First-principles data

| crystal | symmetry | case | functional | remark | result |
|---|---|---|---|---|---|
| (103)-oriented LiPdCu surface | P4mm | - | r²SCAN | - | surface energy γ 1.22 J m-2 |
| Ta3Os2 | I4/mmm | (110) surface | r²SCAN | - | electron work function 4.58 eV |
| Ba8Sr8ZrTi15O48 | Imm2 | - | r2SCANh | - | calculated E_g (with SOC) 3.14 eV; mass density 5.62 g/cm³; energy relative to competing phases 15 meV/atom |
| (102)-oriented BaAgTeF surface | P4/nmm | - | r2SCAN+rVV10 | - | E_vac − E_VBM 3.88 eV |
| (010)-oriented Mn3Fe9Co surface | P1 | - | r²SCAN | - | surface energy γ 2.56 J m-2 |
| Sc4Al3C6 | P6_3/mmc | - | r²SCAN | - | mean atomic volume 12.2 Å³ per atom |
| Ba4Pd3 | C2/m | - | r²SCAN | the magnetic order is undecided | highest magnetic moment on any atom 0.03 μ_B; magnetization 0.01 T; absolute spin polarisation at the Fermi level 4 % |
| Ag2CdSnTe4 | I-42m | point defect Al_i | a hydrogen-like model (on r2SCAN's band mass) | a hydrogen-like estimate | donor ionization energy 0.01 eV |
| Ba2US6 | P42/nmc | - | r²SCAN | - | heat of formation -1.77 eV atom⁻¹ |
| La10S19 | P4_2/n | - | r2SCAN+rVV10 | - | mass density 4.89 g/cm³; energy relative to competing phases 0 meV/atom; E_coh per atom 5.72 eV atom⁻¹ |
| (01-18)-oriented ZnAlAsS surface | R3m | - | r2SCAN+rVV10 | - | surface energy γ 0.84 J m-2 |
| CoGa2Al6 | P-62m | point defect Cl_i | r²SCAN | with the framework broken | Cl binding energy (one added atom) -0.31 eV |